Simulation summary

r2SCAN + dilute-defect thermodynamics predicts that AlHf [Cmcm] (0.2 atomic percent excess hafnium) (remark: this method missed its lab check on diffusion in compounds; a lower path may exist) has an effective activation energy at 300 °C of diffusion by the Al antisite-vacancy pair, formation plus migration (along c) of 7.94 eV and an effective activation energy at 300 °C of diffusion by the divacancy, formation plus migration (along c) of 5.65 eV.
r2SCAN + dilute-defect thermodynamics gives NiAl3 [Pnma] (0.2 atomic percent excess nickel) (remark: this method missed its lab check on diffusion in compounds; a lower path may exist) an effective activation energy at 300 °C of diffusion by the Al antisite-vacancy pair, formation plus migration (along b) of 6.95 eV and an effective activation energy at 300 °C of diffusion by the Ni antisite-vacancy pair, formation plus migration (along b) of 2.17 eV.
RPBE + dilute-defect thermodynamics gives Al3Ni5 [Cmmm] (0.2 at.% Al excess, a < b) (remark: the same calculation in r2SCAN missed its lab check on diffusion in compounds; a lower path may exist) an effective activation energy at 300 °C of diffusion by the Al antisite-vacancy pair, formation plus migration (along b) of 2.71 eV, an effective activation energy at 300 °C of diffusion by the divacancy, formation plus migration (along b) of 3.54 eV and an effective activation energy at 300 °C of diffusion by the Al interstitial, formation plus migration (along b) of 4.68 eV.
RPBE + dilute-defect thermodynamics predicts that Pt2Al3 [P-3m1] (0.2 at.% excess Pt) (remark: the same calculation in r2SCAN missed its lab check on diffusion in compounds; a lower path may exist) has an effective activation energy at 300 °C of diffusion by the Al antisite-vacancy pair, formation plus migration (in the basal plane) of 8.53 eV and an effective activation energy at 300 °C of diffusion by the divacancy, formation plus migration (in the basal plane) of 4.32 eV.
r2SCAN + dilute-defect thermodynamics gives AlCu [C2/m] (Cu-rich by 0.2 at.%, β = 125°) (remark: this method missed its lab check on diffusion in compounds; a lower path may exist) an effective activation energy at 300 °C of diffusion by the Al antisite-vacancy pair, formation plus migration (along b) of 2.96 eV and an effective activation energy at 300 °C of diffusion by the Cu antisite-vacancy pair, formation plus migration (along b) of 1.94 eV.
r2SCAN + dilute-defect thermodynamics predicts that Al3Zr [I4/mmm] (0.2 at.% excess Zr, D023 structure) (remark: this method missed its lab check on diffusion in compounds; a lower path may exist) has an effective activation energy at 300 °C of diffusion by the Al antisite-vacancy pair, formation plus migration (in the basal plane) of 9.98 eV and an effective activation energy at 300 °C of diffusion by the divacancy, formation plus migration (in the basal plane) of 6.12 eV.
PBEsol + dilute-defect thermodynamics gives AlCu3 [Pmmn] (0.2 at.% Al excess, a < b) (remark: the same calculation in r2SCAN missed its lab check on diffusion in compounds; a lower path may exist) an effective activation energy at 300 °C of diffusion by the Al antisite-vacancy pair, formation plus migration (along c) of 1.83 eV, an effective activation energy at 300 °C of diffusion by the Cu antisite-vacancy pair, formation plus migration (along c) of 3.49 eV and an effective activation energy at 300 °C of diffusion by the divacancy, formation plus migration (along c) of 3.73 eV.